With rev-vdW-DF2, we obtain for the band of the antisymmetric N-H stretch of NH2 bonded to Hf and Si (one mode per cell) at the reacting site after the step N-H* + HfCl4 → N-HfCl3* + HCl on (2×1)-reconstructed Si(100) surface with each dimer capped by one NH$_{2}$ and one H and all NH$_{2}$ on the same side of the row (1.2 nm² surface cell) (remark: the product may have lower forms) a harmonic frequency of 3377 cm-1. With RPBE at r²SCAN's lattice, we obtain for a N dopant on an O site complexed with a C dopant on an O site (N$_{O}$–C$_{O}$) in α-quartz SiO$_{2}$ in P3$_{2}$21 (charge +1, C1 symmetry, local vibrational mode: the highest of 2, mainly a stretch of N-C) (remark: its lab check passed, but had no case like this) a harmonic vibrational frequency of 1372 cm-1.